DFT results

* AlMe2(OiPr) adsorbed on α-quartz SiO2(0001) with 9.7 geminal silanols per nm², non-dissociative adsorption, θ = 0.70 nm⁻²: ωB97M-V//r2SCAN+rVV10 (remark: the same calculation in r2SCAN+rVV10 missed its lab check; counts from the monomer, though the vapour can be largely dimers) adsorption energy (negative if bound) -1.47 eV